Calculated properties

Compound & Symmetry & Case & Theory & Remark & Result \\
\hline
orthorhombic molybdenum hemicarbide & #60 & dissolved Ru, rich limits set by the pure elements or spontaneous vacancies, ignoring other compounds & PBEsol on r2SCAN geometries & not checked against measurements; a lower, disordered structure isn't counted; this route is in doubt & activation energy for interstitial diffusion at equilibrium under Mo-rich conditions, referenced to the most stable site 5.22 eV; activation energy for interstitial diffusion at equilibrium under C-rich conditions, referenced to the most stable site 5.53 eV \\
cubic zirconium(III) nitride & #225 & dissolved Mn, rich limits set by the pure elements or spontaneous vacancies, ignoring other compounds & optB86b-vdW on r2SCAN geometries & not checked against measurements & activation energy for interstitial diffusion at equilibrium under Zr-rich conditions, referenced to the most stable site 3.97 eV; activation energy for interstitial diffusion at equilibrium under N-rich conditions, referenced to the most stable site 6.79 eV \\
tetragonal dititanium nitride & #136 & dissolved Al, rich limits set by the pure elements or spontaneous vacancies, ignoring other compounds & optB86b-vdW on r2SCAN geometries & not checked against measurements & activation energy for interstitial diffusion at equilibrium under Ti-rich conditions, referenced to the most stable site 2.59 eV; activation energy for interstitial diffusion at equilibrium under N-rich conditions, referenced to the most stable site 4.77 eV \\
cubic cobalt disilicide & #225 & dissolved Ru, rich limits set by the pure elements or spontaneous vacancies, ignoring other compounds & DFT-r2SCAN & not checked against measurements & activation energy for interstitial diffusion at equilibrium under Co-rich conditions, referenced to the most stable site 2.60 eV; activation energy for interstitial diffusion at equilibrium under Si-rich conditions, referenced to the most stable site 2.71 eV \\